We ran DFT-PBEsol on hexagonal wurtzite AlN ((0001) film at -3% biaxial strain) (remark: not checked against measurements) and found that its κ_⊥ (static, perpendicular to c, fixed strain) is 7.84 and its static dielectric constant along c at fixed strain is 9.24.
When wurtzite GaN with Ca on 25% of the cation sites and Ti on 25% of the cation sites (stress-free, one quasi-random Ga24Ca12Ti12N48 cell) is calculated with DFT-r2SCAN (remark: not checked against measurements), the κ_⊥ (static, perpendicular to c, fixed strain) is 12.21 and the static dielectric constant along c at fixed strain is 14.29.
When (In, Lu)-codoped w-AlN with In on 8.33% and Lu on 8.33% of cation sites (stress-free, one quasi-random Al40In4Lu4N48 cell) is calculated with DFT (LDA), the κ_⊥ (static, perpendicular to c, fixed strain) is 8.83 and the static dielectric constant along c at fixed strain is 10.55.
When wz-Al₀.₇₅Sc₀.₂₅N with a cation-site Ga concentration of 16.7% ((0001) film at +2% biaxial strain, one quasi-random Al28Sc12Ga8N48 cell) is calculated with DFT-r2SCAN (remark: not checked against measurements), the κ_⊥ (static, perpendicular to c, fixed strain) is 9.76 and the static dielectric constant along c at fixed strain is 13.28.